DFT results

DFT-r2SCAN predicts that a neutral bromine vacancy (VBr) (site 3 of 4) in a sheet of Nb3Br8 (triniobium octabromide) (33-atom simulation cell, Br-rich chemical potentials) has a defect formation enthalpy ΔHf of 3.02 eV. DFT-PBEsol predicts that neutral copper in an interstitial position (Cu_{i}) in Ga5AlAs2Sb4 (Pmm2) (simulation box of 24 atoms) has a theoretical electronic gap between occupied and empty levels of 0.000 eV. DFT (LDA) gives the (10-11) surface plane of LaGa2Si2 (P-3m1) (slab thickness = 13.0 Å) a D(E) averaged from about 0.2 eV below to about 0.2 eV above EF of 0.318 states/eV per atom. vdW-DF3-opt2 predicts that the (010) surface plane of Zr2CoSi2 (C2/m) (slab thickness = 7.7 Å) has an electron work function of 4.38 eV.